DFT results

Crystal & Case & Theory & Remark & Ga 2p core-level shift (CLS) from the mean Ga binding energy in the pristine film [eV] \\
\hline
a-Ga$_{2}$O$_{3}$ & Ga atom (with a share of the trapped electrons; neighbours O at 1.86, 1.87 and 1.93 Å; nearest metal Ga at 2.39 Å; 2.81 Å from the defect) at interstitial H (charge -1; as a hydroxyl; nearest metals Ga at 2.5 Å, Ga at 2.5 Å, Ga at 2.8 Å, Ga at 3.0 Å and Ga at 3.0 Å) & HSE06 ΔSCF on r2SCAN geometries & not checked against measurements; a learned potential made the glass; metals trap two of the electrons, and in HSE06 such forms are almost never as stable as charge +1; includes a lasting rearrangement of the glass; without the cell's charged background, about 0.2 eV higher per unit of positive charge & -0.70 \\
amorphous InGaZnO$_{4}$ generated with a cooling rate of 270 K/ps & Ga atom (neighbours O at 1.83, 1.85 and 1.86 Å; H at 1.64 Å; nearest metal Zn at 2.83 Å; 1.64 Å from the defect) at an O vacancy holding two H (charge 0; as two H on metals; the missing O was bonded to 2 In, 1 Ga and 1 Zn; nearest metals Ga at 1.8 Å, In at 2.2 Å, In at 2.3 Å, Zn at 2.3 Å and In at 3.6 Å) & LAK ΔSCF on r2SCAN geometries & not checked against measurements; a learned potential made the glass & 0.13 \\
amorphous In-Ga-Zn oxide (In:Ga:Zn = 1:4:1) & Ga atom (with a share of the trapped electrons; neighbours O at 1.82, 1.88 and 1.91 Å; nearest metal Ga at 2.63 Å; 1.57 Å from the defect) at an O vacancy (charge 0; the missing O was bonded to 1 In and 2 Ga; nearest metals Ga at 1.6 Å, Ga at 1.7 Å, In at 2.0 Å, Ga at 3.0 Å and Ga at 3.3 Å) & r2SCAN ΔSCF & not checked against measurements; a learned potential made the glass & -0.12 \\